* D019 Ti3In in P63/mmc, (0001) surface, 9.5 Å film: DFT (PBE) (remark: doubtful: it includes the strain energy of another functional's geometry) surface energy 1.65 J/m2
* Au-Ag-Al compound AuAgAl in R3m, (11-20)-oriented surface, film thickness 7.4 Å: RPBE (remark: doubtful: it includes the strain energy of another functional's geometry) surface energy 0.68 J/m2
* MAX-phase Ta2GaC, (10-10)-oriented surface, film thickness 10.7 Å: PET-OMat-S (machine-learned potential) surface energy 2.72 J/m2
* copper chromium disulfide (CuCrS2) in R3m, (11-20)-oriented surface, film thickness 6.9 Å: DFT (PBEsol) surface energy 0.75 J/m2
* NaGaTe2 in I4/mcm, (101) surface, 13.0 Å film: DFT (PBEsol) surface energy 0.41 J/m2
* Be-Mn compound Be2Mn in P6_3/mmc, (10-10)-oriented surface, film thickness 3.6 Å: PET-OMAD-S (machine-learned potential) surface energy 3.25 J/m2
* scandium orthoaluminate (ScAlO3) in R-3, (11-20)-oriented surface, film thickness 7.5 Å: r2SCAN meta-GGA surface energy 1.69 J/m2
* W2MoGe2Si4 in Imm2, (0 1 0)-oriented surface, film thickness 19.6 Å: DFT (PBE) surface energy 2.16 J/m2
* indium boride (In2B) in Pnnm, (0 0 1)-oriented surface, film thickness 9.5 Å: LDA (VWN) (remark: doubtful: it includes the strain energy of another functional's geometry) surface energy 1.00 J/m2
* HfTiO4 in P2/c, (001) surface, 7.6 Å film: MACE-MPA-0 (machine-learned potential) surface energy 1.06 J/m2
* laurite (ruthenium(IV) sulfide), (0 0 1)-oriented surface, film thickness 8.4 Å: SevenNet-0 (machine-learned potential) surface energy 0.49 J/m2
* FeB-type TiSi in Pnma, (001) surface, 5.0 Å film: DFT-LDA (remark: doubtful: it includes the strain energy of another functional's geometry) surface energy 2.77 J/m2
* wurtzite-derived zinc silicon nitride, (1 0 0)-oriented surface, film thickness 13.1 Å: DFT (PBEsol) surface energy 2.08 J/m2
* dititanium trioxide (Ti2O3) in R-3c, (0001)-oriented surface, film thickness 11.5 Å: r2SCAN meta-GGA surface energy 1.85 J/m2
* cubic argentous oxide in Pn-3m, (1 1 1)-oriented surface, film thickness 5.4 Å: MACE-MPA-0+D3(BJ) (machine-learned potential) surface energy 0.76 J/m2
* Ru2GeSi in P2_1, (0 0 1)-oriented surface, film thickness 9.7 Å: r2SCAN meta-GGA (remark: doubtful: it includes the strain energy of another functional's geometry) surface energy 2.32 J/m2
* gamma-TiCu in P4/nmm, (001) surface, 17.8 Å film: DFT (PBEsol) (remark: doubtful: it includes the strain energy of another functional's geometry) surface energy 2.73 J/m2
* TaSi3C4 in P3m1, (11-20)-oriented surface, film thickness 4.7 Å: SevenNet-0 (machine-learned potential) surface energy 2.44 J/m2
* fluorite-type Al2Cu, (1 1 0)-oriented surface, film thickness 6.1 Å: DFT-LDA (remark: doubtful: it includes the strain energy of another functional's geometry) surface energy 1.53 J/m2
* rutile GeO2 in P42/mnm, (110) surface, 6.3 Å film: revPBE+D3(BJ) (remark: doubtful: it includes the strain energy of another functional's geometry) surface energy 1.10 J/m2
* SnGeSb2Te5 in Cm, (0 1 0)-oriented surface, film thickness 9.3 Å: PET-OMat-S (machine-learned potential) surface energy 0.14 J/m2
* B2 VMn, (1 1 0)-oriented surface, film thickness 8.0 Å: DFT (PBE) (remark: doubtful: it includes the strain energy of another functional's geometry) surface energy 3.27 J/m2
* B2 RuAl in Pm-3m, (110) surface, 4.2 Å film: DFT (PBEsol) surface energy 2.68 J/m2
* Cd5S3Se2 in R3m, (11-20)-oriented surface, film thickness 8.4 Å: Stillinger-Weber (force field) surface energy 0.85 J/m2
* stishovite (silicon(IV) oxide), (1 1 0)-oriented surface, film thickness 11.9 Å: DFT (PBEsol) surface energy 1.30 J/m2; vs observed: SiO2 (amorphous): mean surface energy 0.259 J/m² (296 K, heat of solution)
* hcp zinc metal, (0001)-oriented surface, film thickness 4.9 Å: MACE-MPA-0 (machine-learned potential) surface energy 0.36 J/m2; vs observed: surface energy 0.575 J/m² (hcp, single crystal, (0001) face, cleavage)
* osbornite (titanium(III) nitride), (1 1 0)-oriented surface, film thickness 13.5 Å: DFT (PBEsol) (remark: doubtful: it includes the strain energy of another functional's geometry) surface energy 2.95 J/m2
* ScInN2 in Pmmn, (010) surface, 6.8 Å film: DFT-LDA surface energy 1.18 J/m2
* cadmium manganese telluride (CdMnTe2) in P-3m1, (11-20)-oriented surface, film thickness 8.1 Å: DFT-LDA surface energy 0.37 J/m2
* monoclinic arsenic(III) telluride, (1 0 0)-oriented surface, film thickness 20.9 Å: BLYP (remark: doubtful: it includes the strain energy of another functional's geometry) surface energy -0.03 J/m2
* rock-salt cadmium monoxide, (1 1 0)-oriented surface, film thickness 8.3 Å: DFT (PBEsol) surface energy 1.37 J/m2; vs observed: CdO (Fm-3m): mean surface energy 0.5 J/m² (rough surface enthalpy from heat of dissolution of powder, heat of solution calorimetry)
* silver chromium telluride (AgCrTe2) in P-3m1, (11-20)-oriented surface, film thickness 6.3 Å: AM05 (remark: doubtful: it includes the strain energy of another functional's geometry) surface energy 0.59 J/m2